Simulation summary

the reaction Al(CH3CH(CH2)CH3)(acac)* → Al(CH3CH(CH2)CH3)* + acac* on Al/Ru-terminated RuAl(110), acac: acetylacetonate by r2SCAN+rVV10//rev-vdW-DF2 (remark: the same calculation in rev-vdW-DF2 missed its lab check; DFT didn't follow the whole path; the slab's lower magnetic state isn't used) -> activation energy (Ea) relative to the adsorbed reactant state 1.03 eV
reaction Ru(CH2CHCHCH2)(PhEt)* + O* → Ru(PhEt)* + CH2CHCHCH2O* on Ru(10-11), PhEt: ethylbenzene by harmonic transition-state theory on r2SCAN+rVV10//rev-vdW-DF2 (remark: the same calculation in rev-vdW-DF2 missed its lab check on barriers; the barrier may be far too high, as the path may not begin at the reactant's lowest pose; an earlier saddle may be higher) -> log10 of the backward rate constant in site⁻¹ s⁻¹ at 300 °C and unit coverages 0.3
an O vacancy in amorphous Ga2O3, mean over sites by HSE06 + transition-state theory with r2SCAN prefactors (remark: a learned potential made the glass; not checked against measurements) -> log10 of the vacancy jump rate in Hz at 100 °C, lowest-barrier jump, charge state +2 4.6, log10 of the vacancy jump rate in Hz at 250 °C, lowest-barrier jump, charge state +2 6.9
thermal ALD of rhodium on Rh(211) from (acetylacetonato)(1,5-cyclooctadiene)rhodium and NH3, doses: 10 Pa for 2 s then 100 Pa for 10 s, with 5 s purges, acac: acetylacetonate, cod: 1,5-cyclooctadiene by a mean-field microkinetic model on rev-vdW-DF2 (worse than guessing on published processes) (remark: this model missed its lab check; every site acts as a step edge in the model; the precursor already loosens a ligand as it lands; the model has no sink for the precursor's carbon, so any that stays limits growth; no growth of Rh, with solid C favoured; that may be false, as this functional puts deposition too far uphill) -> net Rh GPC at 100 °C 0.00 atoms/nm², net Rh GPC at 200 °C 0.00 atoms/nm²